First-principles data

HSE06 hybrid DFT run on BaZrAsPO8 in Cm, #8 (remark: doubtful: the cell and its end members may not have kept one structure) finished: formation energy referenced to the C2/m phases of BaZrAs2O8 and BaZrP2O8 = 3.787 meV atom⁻¹